First-principles data

When a P atom occupying a Sb lattice site in B3 aluminium antimonide (uncharged) is calculated with PBEsol, the distance from P to Al (the 4 nearest Al) is 2.45 Å and the stretching force constant between P and Al (the 4 nearest Al) is 4.5 eV/Å².

When zinc-blende aluminum monophosphide (space group F-43m, cubic) is calculated with PBEsol, the distance from P to Al (the 4 nearest Al) is 2.37 Å and the stretching force constant between P and Al (the 4 nearest Al) is 6.3 eV/Å².